Computed values

Pt5PdCu4 in P4/mmm, (110) surface plane, film thickness 3.9 Å
functional: DFT (PBEsol)
work function: 5.49 eV

MgNi2H3 in Cmce, (110) surface, 4.0 Å film
functional: EV93
work function: 3.01 eV